Within PBEsol, ScYO2S (P4mm, no. 99) is found to have a volume of 16.6 Å³/atom. Within PBEsol, Sr2SeH2 (I4/mmm, no. 139) (+2.25% shear strain between [110] and [001]) is found to have a low-frequency dielectric constant of 12.7. Al2Zn3Te6 (R3, no. 146) was studied in HSE06, where its calculated direct band gap equals 2.453 eV. Within PET-OMAD-S (machine-learned potential), AuYBaTe3 (P2_1/m, no. 11) is found to have a polycrystalline shear modulus in the Voigt-Reuss-Hill approximation of 19.58 GPa, a polycrystalline Young's modulus (Hill) of 49.90 GPa, a Poisson's ratio (Voigt–Reuss–Hill average) of 0.275, a polycrystalline longitudinal elastic wave velocity vl of 3.000 km/s, a transverse sound velocity vt of the polycrystalline aggregate of 1.672 km/s and a Debye characteristic temperature from elastic data of 174.8 K. Within MS-B86bl, SnSeTe (P6_3mc, no. 186) (remark: doubtful: it includes the strain energy of another functional's geometry) is found to have a formation energy from the elements of -0.15 eV per atom. Within PBEsol, Ag4Mg2CaSr5 (I4/mmm, no. 139) is found to have a DOS within ~0.4 eV of EF of 0.765 states/eV per atom, a polycrystalline shear modulus in the Voigt-Reuss-Hill approximation of 13.45 GPa, a polycrystalline Young's modulus (Hill) of 34.84 GPa, a C11 of 49.88 GPa, a C12 of 16.21 GPa and a C13 of 22.58 GPa. Within PBEsol, BiAuRbCs (Ama2, no. 40) (remark: doubtful) is found to have an orientationally averaged electronic relative permittivity εr,∞ of 8.435 and a polarization-averaged long-wavelength refractive index of 2.904. Within LDA, CuInLa2Si2 (P-6m2, no. 187) (on the lattice of La2AgCuSi2) is found to have a DOS within ~0.2 eV of EF of 0.711 states/eV per atom. Within rev-vdW-DF2, Sn2Pd2Sr (I4/mmm, no. 139) (remark: without LO-TO splitting) is found to have a highest optical phonon frequency at Γ of 175 cm⁻¹. Within PBEsol, InNa3P2O8 (C2/m, no. 12) is found to have a transverse sound velocity vt of the polycrystalline aggregate of 3.332 km/s and a Debye characteristic temperature from elastic data of 483.0 K. YMg3 (I4/mmm, no. 139) was studied in vdW-DF-cx, where its DOS within ~0.2 eV of EF equals 0.635 states/eV per atom. NaMoTl2F6 (Fm-3m) (-1% biaxial strain in the (111) plane) was studied in PET-OMat-S (machine-learned potential), where its strain-induced change in total energy equals 0.655 meV atom⁻¹ and its direction-averaged in-plane stress σip (positive for tension) equals -0.610 GPa. Within SCAN0, AlGa3AsSb3 (Pmm2, no. 25) (-2.4% biaxial strain in the (100) plane) is found to have a calculated energy gap of 1.68 eV. Within HSE06, ZrCdO3 (Pnma, no. 62) (on the lattice of CaZrO3) is found to have a calculated energy gap of 3.98 eV. Within rVV10, LuHBrI (P6_3mc, no. 186) is found to have a C13 of 9.67 GPa, a C33 of 38.11 GPa, a C44 of 7.32 GPa and a Poisson's ratio (Voigt–Reuss–Hill average) of 0.268. BaSrSc2Se6 (Cm) was studied in r²SCAN, where its lowest zone-center optical phonon frequency (negative if imaginary) equals 55.63 cm⁻¹, its orientationally averaged electronic relative permittivity εr,∞ equals 6.517 and its polarization-averaged long-wavelength refractive index equals 2.553. Within HSE06, CuGa2AsS2 (I-4m2) (+2% uniaxial strain along [100]) (remark: without LO-TO splitting) is found to have a highest optical phonon frequency at Γ of 346 cm⁻¹. Within r²SCAN+D3(BJ)-ATM+SOC, Cu2SbAsS8 (C2, no. 5) is found to have a volume of 25.1 Å³/atom. Within PBEsol+D3, AlGaMgSe2STe (P1, no. 1) is found to have a formation energy referenced to the P1 phases of MgGaAlSe3Te and MgGaAlS3Te of 1.085 meV atom⁻¹. Within PBEsol, GaInMn6C2 (Fm-3m, no. 225) (+1% uniaxial strain along [001]) is found to have a volume of 11.1 Å³/atom. Within r²SCAN+D3(BJ), HgMg3Te4 (P-43m, no. 215) (+3% uniaxial strain along [001]) is found to have a calculated direct band gap of 1.516 eV. Within LDA, BaSrGe (F-43m) is found to have a polycrystalline longitudinal elastic wave velocity vl of 3.054 km/s, a transverse sound velocity vt of the polycrystalline aggregate of 1.586 km/s and a Debye characteristic temperature from elastic data of 157.8 K. Within r²SCAN+SOC, TaScB4 (P6/mmm, no. 191) (on the lattice of ScVB4) is found to have a calculated energy gap of 0.00 eV. Within HSE06, AlCuAgPt (P4_2/mmc, no. 131) is found to have a volume of 14.5 Å³/atom.